Computed values

the gas-phase ion-pair formation e⁻ + GeF3Br → GeF2Br⁺ + F⁻ + e⁻ was studied in CCSD(T)//ωB97X-D3(BJ) (remark: not checked against measurements), where its thermochemical threshold energy at 0 K equals 11.08 eV.
Within PBE0-D3(BJ)//ωB97X-D3(BJ), the gas-phase electron-impact dissociative ionization e + ReOF$_2$ → ReOF⁺ + F + 2e (remark: not checked against measurements) is found to have a thermochemical threshold energy at 0 K of 14.46 eV.
the gas-phase dissociative electron attachment e⁻ + ZnMeBr → ZnMe + Br⁻ was studied in r2SCAN-D4//ωB97X-D3(BJ) (remark: not checked against measurements), where its thermochemical threshold energy at 0 K equals 0.80 eV.
Within B2GP-PLYP-D3(BJ)//ωB97X-D3(BJ), the gas-phase dissociative ionization e⁻ + Al(OMe)3 → Al(OMe)2⁺ + OCH3 + 2 e⁻ (remark: not checked against measurements) is found to have a thermochemical threshold energy at 0 K of 11.65 eV.
Within B2GP-PLYP-D3(BJ)//ωB97X-D3(BJ), the gas-phase electron-impact dissociative ionization e + TaH$_2$Cl → TaH$_2$⁺ + Cl + 2e (remark: not checked against measurements) is found to have a thermochemical threshold energy at 0 K of 12.60 eV.
the process NO(g) + e⁻ → N(g) + O⁺(g) + 2e⁻ was studied in B2GP-PLYP-D3(BJ)//ωB97X-D3(BJ) (remark: not checked against measurements), where its thermochemical threshold energy at 0 K equals 20.02 eV.
Within r2SCAN-D4//ωB97X-D3(BJ), electron-impact ion-pair formation from gas-phase HN$_3$ giving NNN⁺ and H⁻ (parent molecule: hydrazoic acid) (remark: not checked against measurements) is found to have a thermochemical threshold energy at 0 K of 13.98 eV.
Within r2SCAN-D4//ωB97X-D3(BJ), the dissociation of an isolated GeH$_2$Cl$_2$ molecule into GeH$_2$Cl and Cl⁻ upon capture of a free electron (remark: not checked against measurements) is found to have a thermochemical threshold energy at 0 K of 0.45 eV.
the gas-phase dissociative ionization e⁻ + Ir(acac)(cod) → Ir(acac) + cod⁺ + 2 e⁻ (acac: acetylacetonato, cod: 1,5-cyclooctadiene) was studied in PBE0-D3(BJ)//ωB97X-D3(BJ) (remark: not checked against measurements), where its thermochemical threshold energy at 0 K equals 13.55 eV.
the gas-phase dissociative ionization e⁻ + AlMe2(StBu) → AlMe(StBu)⁺ + CH3 + 2 e⁻ was studied in PBE0-D3(BJ)//ωB97X-D3(BJ) (remark: not checked against measurements), where its thermochemical threshold energy at 0 K equals 9.35 eV.
electron-impact ion-pair formation from gas-phase AsF$_5$ giving AsF$_4$⁺ and F⁻ was studied in r2SCAN-D4//ωB97X-D3(BJ) (remark: not checked against measurements), where its thermochemical threshold energy at 0 K equals 10.51 eV.
the gas-phase dissociative electron attachment e⁻ + StBu → tBu⁻ + S (parent molecule: tert-butanethiyl radical) was studied in B2GP-PLYP-D3(BJ)//ωB97X-D3(BJ) (remark: not checked against measurements), where its thermochemical threshold energy at 0 K equals 3.02 eV.
Within ωB97M-V//ωB97X-D3(BJ), the gas-phase dissociative electron attachment e⁻ + HfCpMe → HfMe + Cp⁻ (remark: not checked against measurements; spin-contaminated) is found to have a thermochemical threshold energy at 0 K of 2.58 eV.
the gas-phase dissociative electron attachment e⁻ + InH2(OSiMe3) → InH(OSiMe3)⁻ + H was studied in ωB97M-V//ωB97X-D3(BJ) (remark: not checked against measurements), where its thermochemical threshold energy at 0 K equals 0.91 eV.
Within B2GP-PLYP-D3(BJ)//ωB97X-D3(BJ), electron-impact ion-pair formation from gas-phase GeH$_2$(AsH$_3$) giving GeH(AsH$_3$)⁺ and H⁻ (remark: not checked against measurements) is found to have a thermochemical threshold energy at 0 K of 9.03 eV.
Within PBE0-D3(BJ)//ωB97X-D3(BJ), the gas-phase ion-pair formation e⁻ + Ir(Me-amd)(C2H4) → Ir(Me-amd)⁻ (rearranged) + C2H4⁺ + e⁻ (Me-amd: N,N'-dimethylacetamidinato) (remark: not checked against measurements; includes a large, rough spin-orbit shift) is found to have a thermochemical threshold energy at 0 K of 12.15 eV.
Within ωB97M-V//ωB97X-D3(BJ), the gas-phase dissociative ionization e⁻ + ZnMe2(NH3) → ZnMe(NH3)⁺ + CH3 + 2 e⁻ (remark: not checked against measurements) is found to have a thermochemical threshold energy at 0 K of 8.15 eV.
the gas-phase dissociative electron attachment e⁻ + SnMe3(OMe) → SnMe3⁻ + OCH3 was studied in r2SCAN-D4//ωB97X-D3(BJ) (remark: not checked against measurements), where its thermochemical threshold energy at 0 K equals 1.75 eV.
Within PBE0-D3(BJ)//ωB97X-D3(BJ), the gas-phase ion-pair formation e⁻ + RuH(CO)4 → RuH(CO)3⁻ + CO⁺ + e⁻ (remark: not checked against measurements) is found to have a thermochemical threshold energy at 0 K of 13.31 eV.
the gas-phase dissociative electron attachment e⁻ + SiHEt → SiH⁻ + C2H5 was studied in B2GP-PLYP-D3(BJ)//ωB97X-D3(BJ) (remark: not checked against measurements), where its thermochemical threshold energy at 0 K equals 1.68 eV.
the dissociation of an isolated MoOS molecule into MoO and S⁻ upon capture of a free electron was studied in r2SCAN-D4//ωB97X-D3(BJ) (remark: not checked against measurements), where its thermochemical threshold energy at 0 K equals 2.79 eV.
the gas-phase dissociative ionization e⁻ + SiMe2(OEt)2 → SiMe(OEt)2⁺ + CH3 + 2 e⁻ was studied in ωB97M-V//ωB97X-D3(BJ) (remark: not checked against measurements), where its thermochemical threshold energy at 0 K equals 9.77 eV.
the gas-phase ion-pair formation e⁻ + TeH(OMe) → Te(OMe)⁺ + H⁻ + e⁻ was studied in B2GP-PLYP-D3(BJ)//ωB97X-D3(BJ) (remark: not checked against measurements), where its thermochemical threshold energy at 0 K equals 10.24 eV.
the gas-phase dissociative ionization e⁻ + GaCpMe2 → GaMe2 + Cp⁺ + 2 e⁻ was studied in B2GP-PLYP-D3(BJ)//ωB97X-D3(BJ) (remark: not checked against measurements), where its thermochemical threshold energy at 0 K equals 11.24 eV.
Within ωB97M-V//ωB97X-D3(BJ), the gas-phase dissociative ionization e⁻ + TiH3(SH) → TiH3⁺ (rearranged) + SH + 2 e⁻ (remark: not checked against measurements; unsure, as CCSD(T) disagrees) is found to have a thermochemical threshold energy at 0 K of 10.17 eV.
the gas-phase dissociative ionization e⁻ + Mo(O)MeCl → Mo(O)Me + Cl⁺ + 2 e⁻ was studied in r2SCAN-D4//ωB97X-D3(BJ) (remark: not checked against measurements), where its thermochemical threshold energy at 0 K equals 17.72 eV.
Within B2GP-PLYP-D3(BJ)//ωB97X-D3(BJ), electron-impact ion-pair formation from gas-phase MnF$_3$ giving MnF$_2$⁺ and F⁻ (remark: not checked against measurements) is found to have a thermochemical threshold energy at 0 K of 10.89 eV.
Within PBE0-D3(BJ)//ωB97X-D3(BJ), the gas-phase dissociative ionization e⁻ + InMe3 → InMe2⁺ + CH3 + 2 e⁻ (remark: not checked against measurements) is found to have a thermochemical threshold energy at 0 K of 8.41 eV.
Within PBE0-D3(BJ)//ωB97X-D3(BJ), the gas-phase dissociative ionization e⁻ + Mo(NtBu)2(NMe2)2 → Mo(NtBu)(NMe2)2 + NtBu⁺ (rearranged) + 2 e⁻ (remark: not checked against measurements; a ground state's spin is unsure) is found to have a thermochemical threshold energy at 0 K of 10.81 eV.
the gas-phase dissociative electron attachment e⁻ + AsCl2(NEt2) → AsCl(NEt2) + Cl⁻ was studied in ωB97M-V//ωB97X-D3(BJ) (remark: not checked against measurements), where its thermochemical threshold energy at 0 K equals -0.27 eV.
the gas-phase dissociative ionization e⁻ + ZrCl3(OiPr) → ZrCl3 + OiPr⁺ (rearranged) + 2 e⁻ was studied in ωB97M-V//ωB97X-D3(BJ) (remark: not checked against measurements), where its thermochemical threshold energy at 0 K equals 10.62 eV.
the gas-phase dissociative electron attachment e⁻ + RhMeF → RhMe⁻ + F was studied in PBE0-D3(BJ)//ωB97X-D3(BJ) (remark: not checked against measurements), where its thermochemical threshold energy at 0 K equals 2.93 eV.